Simulation summary

We ran r²SCAN molecular dynamics on one impact of a neutral 5 eV F atom on reconstructed amorphous SiO$_2$ with F (at normal incidence, lateral offsets 0.56 Å from F (1.4 Å down from the top) and 0.92 Å from Si (2.3 Å down from the top), surface at 0 K) (remark: one trajectory, not a mean; a learned potential made the glass) and found that its max. F depth relative to the highest host atom (positive below, negative above) is 1.31 Å, its distance of closest approach between the projectile and any F atom is 1.49 Å, its distance of closest approach between the projectile and any O atom is 2.04 Å, its distance of closest approach between the projectile and any Si atom is 1.51 Å, its energy of the most energetic O recoil in the target is 0.38 eV and its energy of the most energetic Si recoil in the target is 0.82 eV.